First-principles data

Within r2SCAN meta-GGA, a vacancy–carbon defect pair (v(N)–C(N)) in c-BN (charge +2) is found to have a Q_B (Bader, single atom at r = 3.0 Å from the defect centre) of 2.19 e, a mean Bader charge per atom for 4 N atoms lying 3.3 Å from the defect center of -2.19 e and a Q_N (Bader, single atom at r = 3.8 Å from the defect centre) of -2.19 e.